{"compound": "CSi3", "space_group": "P3m1", "method": "GAM", "formation enthalpy [eV per atom]": 0.39}
{"compound": "ScIn3Bi2O4", "space_group": "Amm2", "method": "HSE06", "formation enthalpy [eV per atom]": -1.27}
{"compound": "Sc₆Se₅S", "space_group": "P-62m, hexagonal", "method": "SevenNet-l3i5 (machine-learned potential)", "formation enthalpy [eV per atom]": -1.63}
{"compound": "In₂Cu₃Sc₂", "space_group": "R-3m, rhombohedral", "method": "r2SCAN", "formation enthalpy [eV per atom]": -0.21}
{"compound": "PbBe2ZnSe4", "space_group": "Pm", "method": "HSE06", "formation enthalpy [eV per atom]": -0.65}
{"compound": "Rh₅Ti", "space_group": "Cmmm, orthorhombic", "method": "HSE06", "formation enthalpy [eV per atom]": -0.52}
{"compound": "SnZn₂SiSb₂P₂", "space_group": "P1, triclinic", "method": "MS-B86bl", "formation enthalpy [eV per atom]": -0.07}
{"compound": "Ba₂P", "space_group": "I4/mmm, tetragonal", "method": "rMS-RPBEl", "formation enthalpy [eV per atom]": -0.78}